## hydrogen transfer from cyclo[CH2CH2CH2CH2CH2CH2]* to the mixed Si–Ti-terminated C54-TiSi2(131) surface (axes a < b < c), giving cyclo[CH2CH2CH2CH2CH2CH]* + H*
RPBE//rev-vdW-DF2 results
remark: not checked against measurements
ΔEr (each adsorbed species calculated separately): 0.47 eV

## amorphous GaZnO_x (Ga/Zn = 1/1), O atom (bonded to 2 Ga and 2 Zn; 3.56 Å from the defect) at an O vacancy holding two H (charge +2; as one H on metal and a hydroxyl; the missing O was bonded to 2 Ga and 1 Zn; nearest metals Ga at 1.7 Å, Ga at 1.9 Å, Zn at 2.3 Å, Zn at 2.7 Å and Ga at 3.4 Å)
r2SCAN meta-GGA results
remark: not checked against measurements; a learned potential made the glass; without the cell's charged background, about 0.2 eV higher per unit of positive charge; with the core hole its sign may differ
initial-state ΔBE(O 1s) vs. the O mean in the defect-free film: 0.87 eV
O 1s binding energy shift in the initial-state approximation, relative to the same atom without the defect: 0.16 eV

## amorphous mixed oxide of indium, gallium and zinc in the atomic proportions 3:1:1, In atom (with a share of the trapped electrons; neighbours O at 2.14, 2.27, 2.28, 2.37 and 2.38 Å; nearest metal Zn at 2.76 Å; 1.83 Å from the defect) at an O vacancy (charge 0; the missing O was bonded to 2 In and 2 Zn; nearest metals Zn at 1.6 Å, Zn at 1.8 Å, In at 1.8 Å, In at 2.5 Å and Zn at 3.7 Å)
r2SCAN meta-GGA results
remark: a learned potential made the glass
s-electron gain inside the atomic sphere vs. the same atom with no defect: 0.07

## the reaction NH2NH* → NHNH* + H* on Rh(100)
harmonic transition-state theory on rev-vdW-DF2 results
remark: this method missed its lab check on barriers
log10(k1/s⁻¹), forward step, T = 200 °C: 8.0
log10(k1/s⁻¹), forward step, T = 300 °C: 8.9
log10(k1/s⁻¹), forward step, T = 400 °C: 9.5
log10 of the reverse rate coefficient in s⁻¹ per surface site at 300 °C, for unit coverages of the reacting species: 1.0

## In_5 on single-layer MoSe2, lowest-lying isomer found, unreacted with the support
rev-vdW-DF2 results
remark: the same calculation in r2SCAN+rVV10 missed its lab check; a larger cell may hold a lower, longer shape
cluster binding energy per atom vs. separated adatoms on the surface (positive = bound): 0.53 eV
energy to remove one atom from the cluster as an isolated adatom: 0.57 eV
per-atom atomisation energy of the adsorbed cluster into gas-phase atoms, leaving the clean slab: 1.70 eV
energy cost of dividing into two surface-bound clusters with 3 and 2 atoms: 1.40 eV

## monoclinic ZrO2, Hf-on-Zr substitution adjacent to a Ti-on-Zr substitution, charge -2, spin 1, about C1 symmetry, nucleus: Zr with 7 O at 1.98 to 2.32 Å, 3.93 Å from the atom with the most spin
PBEsol on HSE06 geometries results
net spin within the atom's Voronoi cell: 0.030 electrons

## amorphous mixed oxide of indium, gallium and zinc in the atomic proportions 3:2:1, O atom (bonded to 2 In and 1 Zn; 2.42 Å from the defect) at an O vacancy holding one H (charge +1; as H on metal; the missing O was bonded to 1 Ga and 3 Zn; nearest metals Ga at 1.8 Å, Zn at 2.1 Å, Zn at 2.4 Å, Zn at 2.5 Å and In at 3.2 Å)
r2SCAN meta-GGA results
remark: such values missed their lab check; a learned potential made the glass
¹⁷O NMR quadrupolar coupling parameter C_Q: 4.61 MHz
electric field gradient asymmetry parameter: 0.41

## CH3OH* → CH2OH* + H* on Mo(321) precovered with 3.6 N(CH3)2/nm², A = 1.11 nm²
harmonic transition-state theory on optB88-vdW//rev-vdW-DF2 results
remark: the same calculation in rev-vdW-DF2 missed its lab check on clean surfaces' barriers
log10(k1/s⁻¹), forward step, T = 200 °C: 4.4
log10(k1/s⁻¹), forward step, T = 300 °C: 5.8
log10(k1/s⁻¹), forward step, T = 400 °C: 6.8
log10 of the reverse rate coefficient in s⁻¹ per surface site at 300 °C, for unit coverages of the reacting species: 4.1
common logarithm of the reaction probability per surface collision from the gas phase at 300 °C, layer blocking not included: -7.8

## 2H-WS2 (space group P63/mmc), Pd-on-W substitution
HSE06 hybrid DFT results
remark: unreliable, as a larger cell changes the relaxation energy greatly
E_rel (e⁻ capture at q = 0): 0.15 eV

## the product complex of the gas-phase protolysis Rh(EtCp)(cod) + CH3OH → Rh(CH3O)(cod) + EtCpH, singlet; EtCpH: 1-ethylcyclopentadiene, cod: 1,5-cyclooctadiene
ωB97X-D3(BJ) results
rhodium–carbon distance for the bond that the reaction cleaves: 2.42 Å
Mayer bond order of the Rh–C bond broken in the reaction: 0.61
hydrogen–oxygen distance for the bond that the reaction cleaves: 4.50 Å
Mayer bond order of the H–O bond broken in the reaction: 0.00
r_Rh–O (bond formed during the reaction): 1.98 Å
MBO of the Rh–O bond that forms in the reaction: 0.57

## AlH(CH3)2* + NiCl2* → AlH(CH3)2Cl* + NiCl* step on the (100) surface of NiAl with Al termination
RPBE//rev-vdW-DF2 results
energy barrier measured from the isolated adsorbed reactants: 0.43 eV

## Si dangling bond back-bonded to two C and one O near the SiO2/3C-SiC(001) interface, 0.8 Å into the 3C-SiC from interface 1, total charge 0, reaction: Si• + H2 → Si-H + H
r2SCAN+rVV10 results
remark: one path at one site in one model; the products have a lower arrangement; the same calculation in HSE06 missed its lab check
activation energy of the reverse reaction: 0.04 eV

## acid hydrolysis of the Sn–O bond in the SnO2 cluster model SnF3-OSn(OH)3 by aqueous H3O⁺, 3 extra explicit H2O, [etchant] = 1 M, hydrolysis pathway
ωB97M-V/SMD//B3LYP-D4 results
remark: this method missed its lab check; includes the metal's uptake of water; the metal may hold too few waters; forms with a further bridge, which can be much lower, were left out
reactant complex (RC) electronic energy relative to infinitely separated reactants: -248.4 kJ/mol
electronic energy of the transition state relative to the separated reactants (Sn-O breaks and H transfer): -179.5 kJ/mol
ΔE_elec of the product complex vs. separated reactants: -209.8 kJ/mol

## interfacial N dangling bond backed by three Ga, with F added, in SiO2 on the polar faces of Al0.25Ga0.75N, 1.1 Å into the Al0.25Ga0.75N from its (000-1) nitrogen-face interface with SiO2 (interface 2)
r2SCAN meta-GGA results
remark: one site in one model; the site was built around H, so may be tight; a lower structure may be missing; the passivant doesn't stay bonded at the defect; the defect moves or rebonds away from this site; not checked against measurements
energy gain on capture of a free F atom (positive if bound) without change of the charge state -1: 1.76 eV
E_bind(F) (isolated-atom reference, exothermic positive, EF = E_CBM of Al0.25Ga0.75N): 2.62 eV

## a-Al2O3 (7.2 F/nm²), etch step *AlF + *O + HF(g) + HF(g) → *AlF-F + *O-H + HF(g) (HF splitting its H-F bond over AlF and O, with a second HF as the proton's relay), at a site with one Al whose initial F bond is 1.78 Å and whose O bonds are 1.80, 1.88, 1.88 and 1.88 Å, lateral cell area 1.11 nm²
r2SCAN+rVV10 results
remark: not checked against measurements; a higher saddle may lie on the way; a lower path may exist; one patch of a glass that a learned potential made; one site of one small amorphous model; the surface is metastable, as it has a lower form
E_act (adsorbed reactants → TS): 0.54 eV
transition-state energy minus the sum of the isolated reactant energies: -1.67 eV
reverse activation energy relative to the adsorbed products: 0.34 eV

## HfSiO4 (space group I41/amd), Si on Hf's site next to Si on Hf's site, charge +2, C1 symmetry, local vibrational mode: the 2nd highest of 4 found about its light atoms, in a phonon gap
RPBE at r2SCAN's lattice results
remark: its lab check passed, but had no case like this; further local modes may be missing
vibrational frequency in the harmonic approximation: 723 cm^-1

## normal spinel MgAl2O4, Gd-on-Al substitution
DD-RSH-CAM results
remark: the host's gap may be too wide; the carriers may be the host's own; 4f levels left out
(0/+1) thermodynamic transition level above the valence band edge: 1.53 eV
(0/+1) thermodynamic transition level below the conduction band edge: 7.71 eV
(-1/0) thermodynamic transition level above the valence band edge: 8.67 eV
(-1/0) thermodynamic transition level below the conduction band edge: 0.56 eV

## a-SiO2 (1.4 free OH nm⁻²), etch step (*O)2SiF2 + HF(g) + HF(g) → (*O)SiF3 + *OH + HF(g) (HF breaking the Si-O back bond, with a second HF as the proton's relay; once the site has reacted with 1 HF), cleavage of the 1.59 Å bond of the Si initially coordinated by F at 1.58 and 1.58 Å and O at 1.59 and 1.61 Å, cell area 1.45 nm²
r2SCAN+rVV10 results
remark: one patch of a glass that a learned potential made; one site of one small amorphous model; other bonds change too; the product has a lower form; the surface is metastable, as it has a lower form
equilibrium length of the product's new Si-F bond: 1.58 Å
equilibrium length of the product's new O-H bond: 0.96 Å

## rutile GeO2 (space group P42/mnm), Pt on Ge's site, net spin 1 μB at charge +1 and 0 μB at charge 0
DD-r2SCAN results
remark: such values missed their lab check
vertical emission energy for radiative capture of an electron by the defect in charge state +1: 3.30 eV
E_opt (vertical), electron photoionization to the conduction band from charge 0: 4.80 eV
vertical transition energy for radiative hole capture, initial charge state 0: 0.20 eV
vertical optical ionization energy, hole to the valence band, initial charge state +1: 1.70 eV

## m-HfO2(-111) carrying 2.3 terminal OH/nm², 2.3 bridging OH/nm² and 2.3 H2O/nm², reaction O-H* + Zr(NMe2)4 → O-Zr(NMe2)3* + HNMe2 (first ligand exchange), surface supercell of 1.31 nm²
HSE06-D3(BJ)//r2SCAN+rVV10 results
remark: r2SCAN+rVV10 missed its lab check on barriers; a barrierless path may exist; other bonds change too
barrier height referenced to the adsorbed state: 0.03 eV
ΔE‡ measured from the infinitely separated reactants: -1.61 eV
reverse activation energy from the adsorbed products: 0.18 eV

## amorphous Si3N4 surface bearing 4.3 F nm⁻² and 4.3 NH nm⁻², intact adsorbed Hf(NMe2)4, adsorbed at a surface density of 0.86 × 10¹⁴ per cm²
r2SCAN on r2SCAN+rVV10 geometries results
remark: one small patch, and a learned potential made the glass; the surface is metastable, as it has a lower form
adsorbate-induced vacuum level shift relative to the adsorbate-free surface: -0.69 eV

## first intermediate in the aqueous cleavage of the Si-N bond of Si(NHSiH3)2(NH2)-NHSiH3 (a cluster model of silicon nitride) by OH⁻ with N(CH3)4⁺, 3 further explicit waters, etchant at 1 mol/L, its parts already together, associative path; at this point: adduct
B3LYP-D4/C-PCM results
length of the Si–N bond to the leaving group: 1.762 Å
new Si–O bond length: 1.863 Å
new bond–leaving group bond angle: 90 deg

## amorphous InGaO_x (In/Ga = 1/1), O atom (bonded to 2 In and 1 Ga; 2.53 Å from the defect) at interstitial H (charge -1; as H on metal; nearest metals Ga at 1.8 Å, In at 2.1 Å, In at 2.3 Å, In at 3.0 Å and Ga at 3.3 Å)
r2SCAN meta-GGA results
remark: such values missed their lab check; a learned potential made the glass; usually not the lowest form at this charge
¹⁷O NMR quadrupolar coupling parameter C_Q: 5.79 MHz
electric field gradient asymmetry parameter: 0.44

## copper adatom on osmium (0001)
transition-state theory on r2SCAN+rVV10 results
remark: this method missed its lab check on barriers; only a scale, as the barrier is under 3 kT
jump rate per path along the easiest diffusion direction at 400 °C: 1.3e+11 s⁻¹

## AB-type thermal ALD process for Ir on Ir(100) (A = Ir(cod)Cp, B = O3), doses: 10 Pa for 2 s then 100 Pa for 10 s, with 5 s purges, cod: 1,5-cyclooctadiene
a mean-field microkinetic model on rev-vdW-DF2 (worse than guessing on published processes) results
remark: this model missed its lab check; the model has no sink for the precursor's carbon, so any that stays limits growth; etching; that may be false, as this functional puts deposition too far uphill; the outcome rests on a by-product's vapour pressure, which is very unsure; etching may be this functional's error
net GPC (Ir, 400 °C): -5.0 atoms/nm²

## zinc blende SiGe, Tc-on-Si substitution, an ordered alloy, charge 0, spin 1/2, about D2d symmetry, nucleus: Tc with 4 Ge at 2.42 to 2.43 Å, part of the defect and with the most spin
DD-PBE0 on HSE06 geometries results
remark: transition-metal guests' couplings missed their lab check; the orbital term is left out, and may be large
isotropic ⁹⁹Tc hyperfine coupling a: -145 MHz
technetium-99 anisotropic hyperfine coupling b (A∥ = a + 2b): 94.2 MHz

## wurtzite GaN (space group P63mc), interstitial Rh, charge +1, spin 1, about C3v symmetry, nucleus: N with 4 Ga at 1.94 to 2.05 Å and 1 Rh at 2.42 Å, 2.42 Å from the atom with the most spin, mean of 3 alike
HSE06 hybrid DFT results
l = 1 component of the spin population in the atom's PAW sphere: 0.058 electrons

## thermal ALD of Pt on Pt(111) from Pt(CH3)2(CO)2, then O2, then CH3OH, doses: 10 Pa for 2 s then 100 Pa for 10 s then 100 Pa for 10 s, with 5 s purges
a mean-field microkinetic model on optB88-vdW//rev-vdW-DF2 (worse than guessing on published processes) results
remark: this model missed its lab check; the model has no sink for the precursor's carbon, so any that stays limits growth; no sign that the precursor is stable; saturation is unsure, as dense layers rebuild the surface
upper temperature limit of the ALD window (scanned from 50 to 400 °C): 400 °C

## gaseous AuCl(NH3), name: amminechlorogold
G0W0@ωB97X-D3(BJ)//ωB97X-D3(BJ) results
remark: not checked against measurements
binding energy of occupied level 7 counted down from the HOMO, degenerate levels counted once: 19.2 eV
binding energy of occupied level 8 counted down from the HOMO, degenerate levels counted once: 22.9 eV
binding energy of occupied level 9 counted down from the HOMO, degenerate levels counted once: 30.4 eV

## amorphous InGaO_x (In/Ga = 2/1), O atom (bonded to 2 In and 1 Ga; to 3 In and 1 Ga without the defect; 2.95 Å from the defect) at an O vacancy (charge +2; the missing O was bonded to 1 In and 2 Ga; nearest metals Ga at 2.6 Å, In at 2.7 Å, In at 2.9 Å, Ga at 2.9 Å and Ga at 3.5 Å)
r2SCAN meta-GGA results
remark: not checked against measurements; a learned potential made the glass; includes a lasting rearrangement of the glass; without the cell's charged background, about 0.2 eV higher per unit of positive charge; with the core hole its sign may differ
initial-state ΔBE(O 1s) vs. the O mean in the defect-free film: 0.04 eV
O 1s binding energy shift in the initial-state approximation, relative to the same atom without the defect: 0.09 eV

## gas-phase dissociation CoCp(vtms)⁻ → CoCp⁻ + SiMe3(vinyl), vtms: vinyltrimethylsilane
ωB97M-V//ωB97X-D3(BJ) results
remark: not checked against measurements; a structure keeps a stray imaginary mode
fragmentation energy at 0 K: 2.03 eV

## C (space group Fd-3m), O–vacancy pair, total magnetic moment 1 μB for q = +1 and 2 μB for q = 0
HSE06 hybrid DFT results
remark: may be a broken-symmetry spin state
offset ΔQ of the potential energy curve minima for charge states +1 and 0: 0.35 amu^½ Å
maximum atomic displacement between charge states +1 and 0: 0.05 Å